Calculated properties

Q: What does HSE06 give for tetragonal Cu₈Ni₄InSn₃ [I4mm] (remark: doubtful: it relaxed to a cell whose proportions differ from the given one's by over 8%)?
A: The density of states within about 0.4 eV of the Fermi level is 0.295 states/eV per atom.

Task: estimate the r²SCAN+rVV10 result for Sb substituting for Mo in MoVSe2Te2 [P3m1] (1 in 4).
Answer: lattice constant a 3.543 Å, lattice constant c 13.33 Å, mean distance from the doped site to its 6 nearest neighbours 2.835 Å and change in volume per atom 4.313 %